Calculated properties

[r2SCAN+rVV10] Na2GaAlSe4 (I-4): hole effective mass in the ab plane = 1.1 m_e, hole effective mass along c = 0.42 m_e
[r2SCAN+rVV10] RbDyZnTe3 (Cmcm, No. 63): hole effective mass along the a axis = 0.18 m_e, hole effective mass along c = 1.5 m_e, b-axis hole effective mass = 1.9 m_e
[r2SCAN] Sr4CrN4 (Pnma): b-axis hole effective mass = 0.52 m_e, hole effective mass along c = 12 m_e, hole effective mass along the a axis = 44 m_e
[r2SCAN] SrAcCuO4 (Cmcm, No. 63): hole effective mass along the a axis = 0.29 m_e, hole effective mass along c = 0.30 m_e
[r2SCAN+U+rVV10] Ra2VCl6 (P21/c): b-axis hole effective mass = 3.5 m_e, hole effective mass along the a axis = 3.7 m_e
[r2SCAN+rVV10] Na2TlAgCl6 (R3, No. 146): hole effective mass in the ab plane = 2.7 m_e, hole effective mass along c = 1.6 m_e
[r2SCAN] Ba3InRhO6 (R-3c, No. 167): hole effective mass in the ab plane = 13 m_e, hole effective mass along c = 1.6 m_e
[r2SCAN+rVV10] (C6H10N2)Br2 (P-1, No. 2): hole mass 21° off [11−1] = 2.5 m_e, hole mass 7° off [111] = 5.5 m_e, hole mass 17° off [1−10] = 7.7 m_e
[r2SCAN+rVV10] CsAlP2Se6S (C2, No. 5): b-axis hole effective mass = 0.65 m_e, hole mass 11° off [101] = 1.1 m_e, hole band mass in a direction inclined at 21° to [001] = 7.2 m_e
[r2SCAN+rVV10] C8H3BrO4Zn (P2_1/c, No. 14): effective mass of holes at 3° to the bc-plane normal = 1.5 m_e, b-axis hole effective mass = 8.2 m_e, hole band mass in a direction inclined at 3° to [001] = 16 m_e
[r2SCAN+rVV10] Tl2TaBr2Cl4 (C2/m, No. 12): b-axis hole effective mass = 2.4 m_e, hole effective mass along c = 6.2 m_e, hole effective mass perpendicular to the bc plane = 9.7 m_e
[r2SCAN+rVV10] PuCl4F (I4/m): hole effective mass in the ab plane = 5.2 m_e, hole effective mass along c = 14 m_e
[r2SCAN] double perovskite lanthanum magnesium titanate: b-axis hole effective mass = 1.2 m_e, valence-band hole effective mass at an angle of 3° to the reciprocal axis c* = 2.9 m_e, m_h* (3° from a) = 8.0 m_e
[r2SCAN+U] Ra3CaU2O9 (P-3m1, No. 164): hole effective mass along c = 40 m_e
[r2SCAN] K2LiPu3O12 (R-3m, No. 166): hole effective mass in the ab plane = 5.5 m_e, hole effective mass along c = 4.9 m_e
[r2SCAN] Cs2AmTe3O12 (R-3m, No. 166): hole effective mass in the ab plane = 14 m_e, hole effective mass along c = 7.9 m_e